According to PBE, Pt2VPdGe2Si2 [Pm] has a total magnetic moment per atom of 0.2 μB/atom.

According to PBE, Sr2RuTiO6 [P4/mmm] (remark: doubtful) has a total magnetic moment per atom of 0.1 μB/atom.

According to rev-vdW-DF2, FeCo3 [P4/mmm] (+2% biaxial strain in the (001) plane, other dimensions held) has a total magnetic moment per atom of 1.8 μB/atom.

According to vdW-DF, Fe2CoPd [P-6m2] has a total magnetic moment per atom of 1.8 μB/atom.